Crystal & Space group & Case & Theory & Result \\
\hline
trigonal In$_2$Al$_4$As$_3$P$_3$ & P3m1 & +1.5% biaxial strain in the (0001) plane & hybrid DFT (HSE06) & average volume per atom 23.8 Å³ per atom \\
monoclinic Ni$_2$Cu & P2/m & - & DFT-PBEsol & magnetic moment per atom 0.28 μ_B/atom \\